DFT results

When the reaction O-SiMe2Cl* + O3 → O-SiMeCl(OOOMe)* (oxidant's insertion; following O-H* + SiMe2Cl2 → O-SiMe2Cl* + HCl; the grafted Si is bonded to one O of the surface) on α-cristobalite SiO2(101) with 4.9 Q3 silanols (single Si-OH) per nm² (1.63 nm² surface cell) is calculated with transition-state theory on RPBE//r2SCAN+rVV10 (remark: not checked against measurements; one determinant describes ozone poorly), the log10 of the rate of crossing the barrier in s⁻¹ (from the gas at 1 Torr, per free site, 100 °C) is -18.8, the log10 of the rate of crossing the barrier in s⁻¹ (from the gas at 1 Torr, per free site, 200 °C) is -14.6, the log10 of the rate of crossing the barrier in s⁻¹ (from the gas at 1 Torr, per free site, 300 °C) is -11.8 and the log10 of the rate of crossing the barrier in s⁻¹ (from the gas at 1 Torr, per free site, 400 °C) is -9.8.